Calculated properties

Within r2SCAN+rVV10 with HSE06 band edges, Im-3m Ta(100) on Fm-3m MgO(100) (remark: this method failed a lab check: a barrier's change between two metals on one substrate) is found to have an n-type Schottky barrier height of 1.90 eV and a p-type Schottky barrier height of 4.80 eV.
LiGa(110) on top of boron phosphide (110) was studied in r2SCAN+rVV10 with HSE06 band edges (remark: this method failed a lab check: a barrier's change between two metals on one substrate), where its n-type Schottky barrier height equals 1.32 eV and its p-type Schottky barrier height equals 0.63 eV.
Within r2SCAN+rVV10 with HSE06 band edges, Pmmn RuB2(100) on P63/mmc BN(0001) (remark: this method failed a lab check: a barrier's change between two metals on one substrate) is found to have an n-type Schottky barrier height of 3.26 eV and a p-type Schottky barrier height of 2.25 eV.
Within r2SCAN with HSE06 band edges, MgGa2 deposited on silicon(111) (remark: this method failed its lab check) is found to have an n-type Schottky barrier height of 0.54 eV and a p-type Schottky barrier height of 0.58 eV.
Within r2SCAN with HSE06 band edges, NbIr deposited on silicon(111) (remark: this method failed its lab check) is found to have an n-type Schottky barrier height of 0.55 eV and a p-type Schottky barrier height of 0.57 eV.
amorphous Ta0.9La0.1O2.4 on 4H-SiC was studied in r2SCAN with hybrid band edges (remark: a learned potential made the glass; this method failed a lab check: barrier for electrons), where its ΔEc (Ta0.9La0.1O2.4 relative to 4H-SiC) equals 0.404 eV.
yttrium deposited on beryllium telluride (110) was studied in r2SCAN with HSE06 band edges (remark: this method failed a lab check: a barrier's change between two contacts on one III–V crystal; this method failed a lab check: a barrier's change between two nitrides or other such compounds on Si or Ge), where its n-type Schottky barrier height equals 0.94 eV and its p-type Schottky barrier height equals 1.46 eV.
Within r2SCAN+rVV10 with HSE06 band edges, Pm-3n Nb3Te(111) on R-3m KLaS2(0001) (remark: this method failed a lab check: a barrier's change between two metals on one substrate) is found to have an n-type Schottky barrier height of -0.04 eV and a p-type Schottky barrier height of 3.48 eV.